Calculated properties

Calculations on orthorhombic CaCdPt (#62) with r2SCAN yield a shear modulus μ of 26 GPa and a tensile modulus of 71 GPa.
With r2SCAN+U, we obtain for orthorhombic Mo₄O₁₁Y₄ (#55) a shear modulus μ of 61 GPa and a tensile modulus of 159 GPa.
Calculations on ZnBe3Te4 (I-42m) with r2SCAN yield a shear modulus μ of 37 GPa and a tensile modulus of 91 GPa.
With r2SCAN+U, we obtain for orthorhombic Cu₈O₁₆Sr₇V (#44) a shear modulus μ of 52 GPa and a tensile modulus of 136 GPa.
With r2SCAN, we obtain for monoclinic Cs₂Te₆Zr₃ (#12) a shear modulus μ of 16 GPa and a tensile modulus of 41 GPa.
With r2SCAN+U, we obtain for hexagonal BFe₂O₁₂P₃ (#176) a shear modulus μ of 47 GPa and a tensile modulus of 117 GPa.
With r2SCAN+rVV10, we obtain for orthorhombic Er₄PdTe₃ (#65) a shear modulus μ of 33 GPa and a tensile modulus of 84 GPa.
Calculations on trigonal BiSb₂Te₃ (#164) with r2SCAN+D4 yield a shear modulus μ of 19 GPa and a tensile modulus of 48 GPa.
Calculations on cubic Cu₂NTa₃ (#213) with r2SCAN yield a shear modulus μ of 118 GPa and a tensile modulus of 303 GPa.
Calculations on orthorhombic Ga₆Zr₅ (#65) with r2SCAN yield a shear modulus μ of 76 GPa and a tensile modulus of 188 GPa.
Calculations on rhombohedral La₂SbSn (#166) with r2SCAN yield a shear modulus μ of 15 GPa and a tensile modulus of 41 GPa.
With r2SCAN, we obtain for orthorhombic Ga₃La₃Ni₂ (#63) a shear modulus μ of 17 GPa and a tensile modulus of 46 GPa.
With r2SCAN+rVV10, we obtain for monoclinic As₄Ga₂Sr₃ (#15) a shear modulus μ of 29 GPa and a tensile modulus of 73 GPa.
With r2SCAN+rVV10, we obtain for orthorhombic Cu₂InSr₂ (#71) a shear modulus μ of 20 GPa and a tensile modulus of 53 GPa.
With r2SCAN, we obtain for rhombohedral Cl₄INa₅ (#166) a shear modulus μ of 15 GPa and a tensile modulus of 38 GPa.
With r2SCAN, we obtain for tetragonal ErSi₂Sm₂ (#127) a shear modulus μ of 54 GPa and a tensile modulus of 132 GPa.